First-principles data

* trigonal Hg3SbF6 (P-31m): r²SCAN+rVV10 formation energy per atom -1.85 eV per atom
* Sr2MnAlO5 (Pmc21): DFT (r2SCAN) maximum on-site magnetic moment 3.15 μ_B, magnetisation μ_0M 0.00 T, lowest energy among non-FM spin configurations, referenced to FM -57 meV per magnetic atom
* trigonal ThZr2O6 (P-31m): DFT (r2SCAN) computed band gap 4.68 eV
* Cs12Ag6F19 (P21/m): DFT (r2SCAN) computed band gap 0.97 eV
* LiFeZnP2 (P-4m2): DFT (r2SCAN) magnetic moment 0.00 μB/atom
* GdOsIr (Imma): DFT (r2SCAN) G 65.1 GPa, Young's modulus 177 GPa
* monoclinic Cs2Ni(PO4)(OH) (P2_1): DFT (r2SCAN) mass per unit volume 4.13 g cm⁻³, signed distance to the hull of all other phases (positive above) 60 meV per atom, atomization energy per atom 4.51 eV per atom
* monoclinic Ag(IO3)2 (P2_1): r²SCAN+rVV10 maximum on-site magnetic moment 0.47 μ_B, magnetisation μ_0M 0.00 T, lowest energy among non-FM spin configurations, referenced to FM -2.1 meV per magnetic atom
* skutterudite-type nickel triphosphide: DFT (r2SCAN) Ni d-band mismatch vs. Cu (occupied states) 0.49 eV
* Cs4Zn7Te5O24 (P312): r²SCAN+rVV10 magnetic moment 0.00 μB/atom
* hexagonal Co6PdPt (P-6m2): DFT (r2SCAN) maximum on-site magnetic moment 2.05 μ_B, magnetisation μ_0M 1.46 T, absolute spin polarisation at the Fermi level 38 %, lowest energy among non-FM spin configurations, referenced to FM 97 meV per magnetic atom
* orthorhombic VOCl2 (vanadium oxydichloride) (Ama2): r²SCAN+U (remark: the magnetic order is undecided) maximum on-site magnetic moment 0.76 μ_B, magnetisation μ_0M 0.15 T, lowest energy among non-FM spin configurations, referenced to FM 0.0 meV per magnetic atom
* hexagonal CaCo5 (P6/mmm): DFT (r2SCAN) maximum on-site magnetic moment 1.99 μ_B, magnetisation μ_0M 1.22 T, absolute spin polarisation at the Fermi level 73 %, lowest energy among non-FM spin configurations, referenced to FM 148 meV per magnetic atom
* tetragonal SnSiO4 (I4_1/amd): DFT-PBE formation energy per atom -2.02 eV per atom
* hexagonal ZnBr2 (zinc bromide) (P6_3mc): r²SCAN+rVV10 computed band gap 3.80 eV
* TiNiSb (F-43m): r²SCAN+rVV10 maximum on-site magnetic moment 0.41 μ_B, magnetisation μ_0M 0.00 T, absolute spin polarisation at the Fermi level 0.0 %, lowest energy among non-FM spin configurations, referenced to FM -7 meV per magnetic atom
* orthorhombic NaCN (sodium cyanide) (Imm2): r²SCAN+rVV10 volume 15.5 Å³ per atom
* cubic La3Au3Sb4 (I-43d): DFT-PBE volume 26.8 Å³ per atom
* orthorhombic SrPtBi (Pnma): DFT (r2SCAN) volume 26.1 Å³ per atom
* Gd4Cu5Zn3 (Pm): DFT-PBE mass per unit volume 8.27 g cm⁻³, signed distance to the hull of all other phases (positive above) 2 meV per atom, atomization energy per atom 3.28 eV per atom, DOS at the Fermi level 0.66 per eV per atom
* Cs2AgAu (Cmcm): DFT (r2SCAN) magnetic moment 0.00 μB/atom
* YPdZn2 (Cmcm): DFT (r2SCAN) magnetic moment 0.00 μB/atom
* monoclinic Cs5Au2Bi (C2/m), spin-restricted: DFT-PBE formation energy per atom -0.32 eV per atom
* orthorhombic LuBrF2 (Pmmn): HSE06+D3 formation energy per atom -3.41 eV per atom
* CaAl2Si2-type BaCd2As2 (P-3m1): DFT (r2SCAN) magnetic moment 0.00 μB/atom
* cubic Y3Rh4Si4 (I-43m): DFT (r2SCAN) formation energy per atom -1.00 eV per atom
* trigonal LiSn2Te3 (P3_112): DFT (r2SCAN) magnetic moment 0.00 μB/atom
* cubic K2NaSb (F-43m): HSEsol computed smallest direct gap 1.40 eV, mass per unit volume 2.87 g cm⁻³, signed distance to the hull of all other phases (positive above) 36 meV per atom
* orthorhombic NaRh2P2 (Pnma): r²SCAN+rVV10 volume 18.4 Å³ per atom
* trigonal Ba2MgH6 (P-3m1): hybrid DFT (HSE06) volume 14.0 Å³ per atom
* cubic Rb3LuCl6 (Fm-3m): DFT-PBE formation energy per atom -2.12 eV per atom
* RbPrSe2 (R-3m): r²SCAN+rVV10 formation energy per atom -2.02 eV per atom